Calculated properties

RPBE on rescaled r2SCAN geometries run on titanium trialuminide (TiAl3) (I4/mmm, No. 139), B interstitial defect, most stable site, B taken from B2H6 with release of H2 (remark: not checked against measurements) finished: energy of solution ΔE_sol (ZPE not included) = 1.05 eV, solution energy E_sol with r²SCAN ZPE = 0.74 eV
LDA run on wurtzite-type GaN with yttrium substituted on 16.7% of the cation sites, (0001) film at +2% biaxial strain, one quasi-random Ga40Y8N48 cell (remark: not checked against measurements) finished: lattice constant a = 3.322 angstrom, unit-cell edge c = 5.117 angstrom
B2GP-PLYP-D3(BJ)//ωB97X-D3(BJ) run on electron-impact ion-pair formation from gas-phase IrOBr2 giving IrOBr⁺ and Br⁻ (remark: not checked against measurements; spin-contaminated) finished: thermochemical threshold E_th(0 K) = 9.28 eV
r2SCAN+rVV10 run on octafluorocyclobutane adsorbed on bare rutile SnO2(110), coverage 0.78 per nm², intact finished: Bader net charge on the adsorbed molecule or its fragments = -0.01 e, vacuum energy level shift on adsorption = -0.52 eV
PBE0-D3(BJ)//ωB97X-D3(BJ) run on gaseous SnCl4(NHMe2), name: tetrachloro(dimethylamine)tin (remark: not checked against measurements) finished: VIE = 10.34 eV, adiabatic ionization energy (AIE) with the cation as a loose complex of fragments = 8.44 eV, VEA = 0.90 eV, AEA = 2.14 eV, anion VDE = 3.10 eV
r2SCAN+rVV10 run on dimerized Si(100) slab (2×1 reconstruction, one terminal H per dimer atom), band of the antisymmetric deformation of CH3 bonded to Si (6 modes per cell) at the reacting site after the step Si-H* + SiMe3(NMe2) → Si-SiMe3* + HNMe2, 1.2 nm² cell (remark: not checked against measurements; this method's intensities are noisy on Si and Ge, and weak ones by twofold or more; the product may have lower forms) finished: infrared band strength per cell for out-of-plane polarisation = 7.0 km/mol
one-shot HSE06 on r2SCAN+rVV10 orbitals and geometries run on isolated slab of 8 cation layers cleaved from bulk α-Al2O3 (corundum, R-3c) along the (0001) plane, indexed on a 4.8 × 4.8 × 13.0 Å cell, with 2 H2O taken up on each face per 20 Å² cell (remark: this method missed its lab check; some molecules are loosely bound and turn easily; sensitive to the arrangement of H; the k-mesh can miss a band edge) finished: average bulk-referenced IP of the two surfaces = 8.18 eV
ωB97M-V/SMD//B3LYP-D4 run on the aqueous cleavage of the Si-Si bond of SiH-Si under the dimer of a nine-atom cage cut from Si(100) and capped with H (a cluster model of silicon) by F⁻, 3 further explicit waters, etchant at 1 mol/L, direct path with no adduct (remark: this method missed its lab check; the change with temperature is unreliable) finished: activation free energy at 80 °C (largest rise from the reactants or any earlier minimum) = 128.6 kJ mol⁻¹, log₁₀(k_TST/s⁻¹) per bond (80 °C, [etchant] = 1 M) = -6.2
r2SCAN with semicore states run on amorphous 1:3:2 indium-gallium-zinc oxide, O atom (bonded to 2 Ga and 2 Zn at 1.86 to 2.11 Å), defect-free, quenched sample 4 (remark: such values missed their lab check; a learned potential made the glass) finished: ¹⁷O quadrupole coupling C_Q (eQV_zz/h) = -2.11 MHz
HSE06 + Boltzmann transport with a constant relaxation time run on Al3CuLa (I4mm, No. 107), r2SCAN structure (remark: the same calculation in r2SCAN missed its lab check on Hall coefficients for a constant mean free path) finished: ordinary Hall effect (OHE) coefficient in a weak a-axis magnetic field at 295 K (negative for electrons) = 1.96 ×10⁻¹⁰ m³/C, low-field ordinary R_H (295 K, H ∥ c) = 0.508 ×10⁻¹⁰ m³/C, directional mean of the ordinary Hall coefficient for ω_cτ ≪ 1 at 295 K (R_H < 0 for electrons) = 1.47 ×10⁻¹⁰ m³/C
rev-vdW-DF2 run on Mo–H bond scission of MoH* to Mo* + H* over the Si termination of Mo5Si3(110) (remark: this method puts whole depositions too far uphill) finished: energy change of the surface reaction, each species adsorbed on its own = 0.06 eV
PBE0-D3(BJ)//ωB97X-D3(BJ) run on the gas-phase dissociative electron attachment e⁻ + MoCl(NCMe) → Mo(NCMe) + Cl⁻, NCMe: acetonitrile (remark: not checked against measurements; a ground state's spin is unsure) finished: thermochemical threshold E_th(0 K) = 0.98 eV
ωB97M-V/SMD//B3LYP-D4 run on the intermediate in the aqueous cleavage of the Si-N bond of Si(OH)3-N(SiH3)2 (a cluster model of silicon nitride) by OH⁻ with N(CH3)4⁺, 3 further explicit waters, etchant at 1 mol/L, its parts already together, associative path; at this point: adduct finished: Si-N Wiberg bond order (bond to the leaving group) = 0.66, central Si atomic charge (IAO) = 1.82 e, IAO charge on the leaving N = -1.33 e
DD-PBE0 on HSE06 geometries run on rutile TiO2 (P42/mnm), F on O's site, charge 0, spin 1/2, about Cs symmetry, nucleus: Ti with 6 O at 1.91 to 2.03 Å, 3.54 Å from the atom with the most spin (remark: not checked against measurements) finished: ⁴⁷Ti quadrupolar coupling constant = -15.1 MHz
PBEsol run on Σ3 (111)[1-10] symmetric tilt CSL boundary in CsCl-type NiAl with Al substituted by Cu, one solute atom per 0.57 nm² (remark: not checked against measurements) finished: minimum segregation energy over all sites, relative to a substitutional site in bulk NiAl (negative if bound) = 0.00 eV
r2SCAN run on Ti on an Al site at the Σ3 (112)[1-10] symmetric tilt grain boundary of L1_2-ordered Al3Sc, substituting on the most open Al site, one solute atom per 1.64 nm² (remark: not checked against measurements) finished: impurity segregation energy with respect to a substitutional lattice site in bulk Al3Sc (negative if bound) = -0.07 eV
LAK on r2SCAN geometries run on low-density a-InGaZnO4 (ρ = 5.53 g/cm³), O atom (bonded to 2 In and 1 Zn; 3.94 Å from the defect) at interstitial H (charge +1; as a hydroxyl; nearest metals Zn at 2.5 Å, Ga at 2.7 Å, In at 2.8 Å, Zn at 2.9 Å and Zn at 3.0 Å) (remark: such values missed their lab check; a learned potential made the glass) finished: ¹⁷O quadrupole coupling C_Q (eQV_zz/h) = 4.59 MHz
r2SCAN run on single oxygen vacancy near the interface between (100)-oriented orthorhombic Hf0.5Zr0.5O2 and the amorphous SiO2 beneath it, 1.8 Å into the orthorhombic Hf0.5Zr0.5O2 from interface 1, at a site bonded to 2 Hf + 1 Zr (remark: one site in one model; one charge is only metastable; the defect moves or rebonds away from this site; the same calculation in HSE06 missed its lab check) finished: position of the +2/+1 level above the valence-band top of orthorhombic Hf0.5Zr0.5O2 = 5.08 eV
scalar-relativistic Hartree-Fock run on isolated neutral Ca–I atom pair, lowest electronic state found, head-on collision, by centre-of-mass energy (remark: not checked against measurements) finished: turning-point distance for a collision energy of 1 eV = 2.181 angstrom, turning-point distance for a collision energy of 3 eV = 2.073 angstrom, turning-point distance for a collision energy of 10 eV = 1.849 angstrom, turning-point distance for a collision energy of 30 eV = 1.546 angstrom, turning-point distance for a collision energy of 100 eV = 1.184 angstrom, turning-point distance for a collision energy of 300 eV = 0.879 angstrom
r2SCAN+rVV10//rev-vdW-DF2 run on Ti(CH3)2(ads) → Ti(CH3)(ads) + CH3(ads) on C54-phase TiSi2(111) with Si termination (remark: this method puts whole depositions too far uphill) finished: energy change of the surface reaction, each species adsorbed on its own = -0.41 eV
RPBE//r2SCAN+rVV10 run on Cl-covered Si(001)-2×1, reaction PH3(g) + Cl* → PH2* + HCl(g) (exchange with a surface group; the two bonds swap partners) at a surface Ge atom next to Ge, 2.36 nm² cell (remark: not checked against measurements; includes a rearrangement after desorption) finished: energy cost of desorbing the gaseous product from the surface = -1.07 eV
r2SCAN on r2SCAN+rVV10 geometries run on (2×2)-O/Ru(0001) (0.25 ML, hcp hollow), reacted GaMe3 (split into CH3Ga (on Ru) and 2 × CH3 (on Ru)), coverage 0.99 per nm² (remark: other products may be lower) finished: surface work function in the presence of the adsorbate = 4.73 eV
LAK on r2SCAN geometries run on amorphous 5:1:3 indium-gallium-zinc oxide, O atom (bonded to 2 Ga and 1 Zn; 2.53 Å from the defect) at interstitial H (charge -1; as a hydroxyl; nearest metals Ga at 2.4 Å, Ga at 2.5 Å, In at 2.6 Å, Zn at 3.0 Å and In at 3.1 Å) (remark: such values missed their lab check; a learned potential made the glass; it may ionize in a larger cell; metals trap two of the electrons, and in HSE06 such forms are almost never as stable as charge +1; includes a lasting rearrangement of the glass) finished: ¹⁷O quadrupole coupling C_Q (eQV_zz/h) = 3.73 MHz
LDA run on vacancy-compensated Gd-doped ZrO2 in the antipolar Pbca structure, 6.25% Gd on cation sites, 1.56% V_O on O sites, clamped to the polar phase's (001) plane at +2% biaxial strain, in its own lowest orientation, one quasi-random Zr30Gd2O63 cell (remark: not checked against measurements) finished: smallest of the three pseudocubic lattice parameters = 4.928 angstrom, intermediate pseudo-cubic cell parameter = 5.143 angstrom, largest pseudocubic lattice parameter = 5.320 angstrom